Simulation summary

Ni$_{8}$MnRh$_{15}$O$_{32}$ (P1)
functional: HSE06
remark: the magnetic order is undecided
net moment: 0.1 μB per atom